We ran r2SCAN on an O atom (neighbours Ga at 1.94 Å (which has 5 O), Zn at 1.97 Å (4 O), In at 2.20 Å (5 O), In at 2.33 Å (4 O); 2.62 Å from the defect) at an O vacancy with one H 2.5 Å away (charge 0; as H on metal; the missing O was bonded to 2 In and 2 Zn; the metals nearest to the vacant site are In at 2.3 Å, Zn at 2.4 Å, Zn at 2.4 Å, In at 2.8 Å and Zn at 2.9 Å) in InGaZnO₄ with an amorphous structure (remark: a learned potential made the glass; it may ionize in a larger cell; this form is never the stable one in HSE06) and found that its s-projected atomic spin population (PAW sphere) is 0.010 electrons and its p-orbital spin population in the atom's PAW sphere is 0.037 electrons.